| compound | system | functional | remark | result |
|---|---|---|---|---|
| the gas-phase ion-pair formation e⁻ + RuOI → RuO⁺ + I⁻ + e⁻ | - | PBE0-D3(BJ)//ωB97X-D3(BJ) | not checked against measurements; a ground state's spin is unsure | 0 K thermochemical threshold energy 8.39 eV |
| one NH3 molecule on free-standing monolayer h-BN with a six-atom hole (one ring) whose 6 rim atoms each carry one H | - | RPBE-D3(0) on r2SCAN+rVV10 geometries | r2SCAN+rVV10 missed its lab check on the few such cases measured; the molecule can also react with the sheet | E(physisorbed system) − E(clean surface) − E(free adsorbate) -0.231 eV |
| amorphous Al2O3 with 7.2 OH/nm² | reaction [C2H3O2]* + Mo(cht)(CO)3 → [C2H3O2]Mo(cht)(CO)2* + CO (Mo(cht)(CO)3 = tricarbonyl(cycloheptatriene)molybdenum) at a full inhibitor layer of acetic acid (bound by AcOH + OH* → C2H3O2* + H2O; 5.4 per nm²), less one molecule per cell,, 10 Pa gas pressure, 1.11 nm² cell | transition-state theory on rev-vdW-DF2//r2SCAN+rVV10 | not checked against measurements; from a constrained structure, not a true saddle; one patch of a glass that a learned potential made; the reference layer relaxed to a lower form; the slab has a lower form; with estimated vibrations | Arrhenius activation energy of the surface reaction starting from the adsorbed state at 250 °C 1.75 eV; log10 of the rate constant from the adsorbed state in s⁻¹ at 250 °C -5.0; log10 of the reverse rate constant in s⁻¹ at 250 °C 6.9; log10 of the reactive sticking probability at 250 °C -17.0 |
| *AlCl3F → *AlCl2F + *Cl on Al3Ti(110) (Al-terminated) | - | r2SCAN+rVV10//rev-vdW-DF2 | the same calculation in rev-vdW-DF2 missed its lab check | activation barrier relative to the adsorbed reactant 0.00 eV |
| reaction step from IrF6* and BH2* to IrF5* and BH2F* on the Ir(211) facet | - | rev-vdW-DF2 | DFT didn't follow the whole path; further bonds break past the saddle | Ir-F bond length in the transition state (breaking bond) 1.95 Å; d(F–B) at the transition state for the incipient bond 2.39 Å; ν‡ (magnitude of the imaginary frequency, fixed slab) 44 cm^-1; net Bader charge of the adsorbate at the transition state -0.98 e; zero-point energy correction to the forward activation energy -0.03 eV |
| TiN (100), bare | reaction Ru(dmbd)(CO)3 → Ru(CO)3* + dmbd* (Ru(dmbd)(CO)3 = tricarbonyl(2,3-dimethylbutadiene)ruthenium) at a full inhibitor layer of butylphosphonic acid (bound by BuPO3H2 → PC4H10O3* + ½ H2; 5.6 per nm²), less one molecule per cell,, 10 Pa gas pressure, 1.78 nm² cell | transition-state theory on r2SCAN+rVV10 | not checked against measurements; a surface atom is drawn up, over an unknown barrier; from a constrained structure, not a true saddle; its electronic state is in doubt; the top may be a constrained point on the way into the layer; with estimated vibrations | log10 of the prefactor of the reaction from the adsorbed state in s⁻¹ at 250 °C 11.8; log10 of the rate constant from the adsorbed state in s⁻¹ at 250 °C -65.8 |
| gaseous Pt(CO)3(NH3) | name: amminetricarbonylplatinum | ωB97X-D3(BJ) | - | q_Hirshfeld(Pt) 0.14 e; Hirshfeld partial charge on each coordinated CO -0.10 e; net Hirshfeld charge on coordinated NH₃ 0.16 e |
| InGaZnO4 (amorphous, initially clean) + 15.5 H(ads) per nm² | in-plane supercell area: 1.16 nm2 | rev-vdW-DF2//r2SCAN+rVV10 | a rebuilt layer, which a real surface needn't reach; electrons probably enter the slab's conduction band, so it's sensitive to the cell and method; one patch of a glass that a learned potential made | surface-modification-induced change in vacuum level relative to the electrostatic potential at the slab center -0.77 eV |